Computed values

* orthorhombic CsZr4In2Ga2 (Cmmm): DFT (r2SCAN) volume per atom 26 A^3/atom
* (01-16)-oriented trigonal Li2Ba2AgAsTe2 surface (P-3m1): r²SCAN+rVV10 specific surface energy 0.6 J/m^2
* rhombohedral ordered Sn0.875Ge1.125O3 (R3): DFT (r2SCAN) K0 36 GPa
* orthorhombic Ti5PtB8 (Pmmm): DFT (r2SCAN) net magnetization 0.0 Bohr magnetons per atom
* triclinic Ba4PdPt3Si4 (P1): DFT (r2SCAN) net magnetization 0.0 Bohr magnetons per atom
* (120)-oriented triclinic GdYGa18B4N24 surface (P1): DFT (r2SCAN) specific surface energy 1.4 J/m^2
* (10-14)-oriented rhombohedral Y4AgSi3As2 surface (R-3m): DFT (r2SCAN) specific surface energy 1.2 J/m^2
* PbGaSbO4 (P42/m): hybrid DFT (HSE06) computed smallest valence-to-conduction band separation at the same k-point 3.05 eV
* rhombohedral H2Si2O3 (HSQ) (R-3): r²SCAN+D4 net magnetization 0.0 Bohr magnetons per atom
* triclinic Rb4GeO3(O2) (P-1): hybrid DFT (HSE06) net magnetization 0.0 Bohr magnetons per atom
* Ba3TeO6 (P21/c): hybrid DFT (HSE06) computed bandgap energy 5.3 eV
* cubic Li2O (lithia) (Fm-3m), gap: HSE06, wavelength: 355, thickness: 500: r²SCAN with independent particles and HSE06's gap, where absorption reaches 1 per μm (remark: by direct transitions alone, 0.51 eV above the indirect gap) absorption onset (α = 1 μm⁻¹) 7.16 eV
* (100)-oriented monoclinic lanthanum vanadate surface: DFT (r2SCAN) specific surface energy 0.6 J/m^2
* berlinite (aluminium phosphate) (P3_121): hybrid DFT (HSE06) computed bandgap energy 7.8 eV; vs experimental value: AlPO4 (phase not stated): optical gap = 8.1 eV
* (10-11)-oriented rhombohedral Ag8Ru8O27 surface (R3m): DFT (r2SCAN) specific surface energy 1.0 J/m^2
* trigonal PbMn2O6 (P-31m): r²SCAN+rVV10 shear modulus μ 92 GPa, Young's modulus of elasticity 237 GPa